DFT results

B2 AuZn (Pm-3m), +1.5% shear strain between [001] and [110]
functional: DFT-PBE
DOS within ~0.2 eV of E_F: 0.241 states/eV per atom
mean carrier speed at the Fermi energy: 15.16 10⁵ m/s
strain energy: 0.539 meV per atom
shear component of the stress tensor: 0.744 GPa

Zr2W3N5 (R-3m), at 20 GPa
functional: DFT (r2SCAN)
DOS within ~0.2 eV of E_F: 0.385 states/eV per atom

cubic SnCu₃ (#221)
functional: PBEsol+SOC
DOS within ~0.2 eV of E_F: 0.278 states/eV per atom
mean carrier speed at the Fermi energy: 10.80 10⁵ m/s

perovskite-type Mn₄C (#221), (111) in-plane biaxial strain of -1%
functional: TPSS
remark: doubtful
DOS within ~0.2 eV of E_F: 0.720 states/eV per atom
spin polarisation near the Fermi level: 36.34 %
largest atomic spin magnetic moment: 3.459 Bohr magnetons

tetragonal NbSiAs (#129)
functional: DFT-PBEsol
DOS within ~0.2 eV of E_F: 0.198 states/eV per atom
Hill-averaged shear modulus G_H: 101.2 GPa
polycrystalline Young's modulus (Hill): 252.5 GPa
elastic stiffness coefficient c11: 302.4 GPa
elastic stiffness coefficient c12: 106.4 GPa
elastic stiffness coefficient c13: 86.06 GPa

HfCoGa (P-62m), -3% biaxial strain in the (10-10) plane
functional: DFT-PBEsol
DOS within ~0.2 eV of E_F: 0.693 states/eV per atom
strain energy: 25.08 meV per atom
average in-plane normal stress (+ tensile, − compressive): -9.480 GPa

AgF (Pm-3m), +1% biaxial strain in the (001) plane
functional: DFT-PBEsol
remark: doubtful
DOS within ~0.2 eV of E_F: 0.147 states/eV per atom

monoclinic Bi₂AuMg₄Sb₃ (#6)
functional: revTPSS
DOS within ~0.2 eV of E_F: 0.083 states/eV per atom